crystal	space group	functional	result
ε-NbN	P63/mmc	r2SCAN	nearest-neighbour bond length d(Nb–N) 2.19 angstrom
PdSe2 (palladium diselenide)	Pa-3	r2SCAN	shortest Se–Se bond length 2.39 angstrom; nearest-neighbour bond length d(Pd–Se) 2.62 angstrom
La2Hf2O5S2	I4/mmm	r2SCAN	nearest-neighbour bond length d(Hf–O) 1.93 angstrom; nearest-neighbour bond length d(La–O) 2.60 angstrom; nearest-neighbour bond length d(La–S) 2.96 angstrom
YbCuSb2	P4/nmm	r2SCAN	nearest-neighbour bond length d(Cu–Sb) 2.62 angstrom; shortest Sb–Sb bond length 3.06 angstrom; nearest-neighbour bond length d(Yb–Sb) 3.19 angstrom
Mg4B6O12Se	I-43m	r2SCAN	nearest-neighbour bond length d(B–O) 1.48 angstrom; nearest-neighbour bond length d(Mg–O) 1.96 angstrom; nearest-neighbour bond length d(Mg–Se) 2.50 angstrom
NiFe2(PO4)2	P21/c	r²SCAN+U	nearest-neighbour bond length d(P–O) 1.53 angstrom; nearest-neighbour bond length d(Fe–O) 2.05 angstrom; nearest-neighbour bond length d(Ni–O) 2.08 angstrom
ScInSe3	Cmc21	r²SCAN+rVV10	nearest-neighbour bond length d(In–Se) 2.59 angstrom; nearest-neighbour bond length d(Sc–Se) 2.65 angstrom
BaTiO3 (barium metatitanate)	C2221	r2SCAN	nearest-neighbour bond length d(Ti–O) 1.86 angstrom; nearest-neighbour bond length d(Ba–O) 2.80 angstrom
SrSnO3 (strontium tin oxide)	R-3c	r2SCAN	nearest-neighbour bond length d(Sn–O) 2.05 angstrom; nearest-neighbour bond length d(Sr–O) 2.52 angstrom
AlWO4	C2/m	r²SCAN+U	nearest-neighbour bond length d(Al–O) 1.89 angstrom; nearest-neighbour bond length d(W–O) 1.91 angstrom
Chevrel phase CeMo6S8	-	r2SCAN	nearest-neighbour bond length d(Mo–S) 2.40 angstrom; nearest-neighbour bond length d(Ce–S) 2.79 angstrom
HoCoC	P42/mmc	r2SCAN	nearest-neighbour bond length d(Co–C) 1.81 angstrom; nearest-neighbour bond length d(Ho–C) 2.49 angstrom
GaCrTeO6	P42nm	r²SCAN+U	nearest-neighbour bond length d(Te–O) 1.93 angstrom; nearest-neighbour bond length d(Ga–O) 1.96 angstrom; nearest-neighbour bond length d(Cr–O) 1.98 angstrom
BaAsF5	Pbcm	r2SCAN	nearest-neighbour bond length d(As–F) 1.80 angstrom; nearest-neighbour bond length d(Ba–F) 2.66 angstrom
Sr6TiRu2O12	C2/m	r2SCAN	nearest-neighbour bond length d(Ti–O) 1.93 angstrom; nearest-neighbour bond length d(Ru–O) 1.94 angstrom; nearest-neighbour bond length d(Sr–O) 2.43 angstrom
cubic germanium(II) selenide	-	r2SCAN	nearest-neighbour bond length d(Ge–Se) 2.81 angstrom
BaAl4O7	Pmn21	r2SCAN	nearest-neighbour bond length d(Al–O) 1.73 angstrom; nearest-neighbour bond length d(Ba–O) 2.66 angstrom
LaIr2O6	P-31m	r2SCAN	nearest-neighbour bond length d(Ir–O) 1.98 angstrom; nearest-neighbour bond length d(La–O) 2.44 angstrom
AgIr(SO4)2	C2/m	r2SCAN	nearest-neighbour bond length d(S–O) 1.44 angstrom; nearest-neighbour bond length d(Ir–O) 2.04 angstrom; nearest-neighbour bond length d(Ag–O) 2.49 angstrom
GeV2O6	P-1	r²SCAN+U	nearest-neighbour bond length d(V–O) 1.82 angstrom; nearest-neighbour bond length d(Ge–O) 1.88 angstrom
β-CeZnPO	-	r2SCAN	nearest-neighbour bond length d(Ce–O) 2.39 angstrom; nearest-neighbour bond length d(Zn–P) 2.41 angstrom
spinel Lu2CdS4	-	r2SCAN	nearest-neighbour bond length d(Cd–S) 2.55 angstrom; nearest-neighbour bond length d(Lu–S) 2.68 angstrom
GaCr(BO3)2	R-3	r²SCAN+U	nearest-neighbour bond length d(B–O) 1.38 angstrom; nearest-neighbour bond length d(Ga–O) 1.99 angstrom; nearest-neighbour bond length d(Cr–O) 2.01 angstrom
cubic lead scandium tantalum oxide	-	r2SCAN	nearest-neighbour bond length d(Ta–O) 1.98 angstrom; nearest-neighbour bond length d(Sc–O) 2.08 angstrom; nearest-neighbour bond length d(Pb–O) 2.88 angstrom
LiScPtGe	F-43m	r2SCAN	nearest-neighbour bond length d(Li–Ge) 2.71 angstrom; nearest-neighbour bond length d(Li–Sc) 2.71 angstrom; nearest-neighbour bond length d(Sc–Pt) 2.71 angstrom
SmB3O6 (samarium metaborate)	C2/c	r2SCAN	nearest-neighbour bond length d(B–O) 1.33 angstrom; nearest-neighbour bond length d(Sm–O) 2.35 angstrom
BaAlH5	Pna21	r2SCAN	nearest-neighbour bond length d(Al–H) 1.69 angstrom; nearest-neighbour bond length d(Ba–H) 2.65 angstrom
Na3AuO2	P42/mnm	r2SCAN	nearest-neighbour bond length d(Au–O) 2.00 angstrom; nearest-neighbour bond length d(Na–O) 2.24 angstrom
Ba2P7I	P21/m	r²SCAN+rVV10	shortest P–P bond length 2.15 angstrom; nearest-neighbour bond length d(Ba–P) 3.34 angstrom; nearest-neighbour bond length d(Ba–I) 3.48 angstrom
Ag4GeP10	R3m	r2SCAN	shortest P–P bond length 2.16 angstrom; nearest-neighbour bond length d(Ag–P) 2.42 angstrom; nearest-neighbour bond length d(Ge–P) 2.62 angstrom
Ga4SnO7	Pmn21	r2SCAN	nearest-neighbour bond length d(Ga–O) 1.78 angstrom; nearest-neighbour bond length d(Sn–O) 2.18 angstrom
PbICl (lead chloroiodide)	Pnma	r²SCAN+rVV10	nearest-neighbour bond length d(Pb–Cl) 2.90 angstrom; nearest-neighbour bond length d(Pb–I) 3.36 angstrom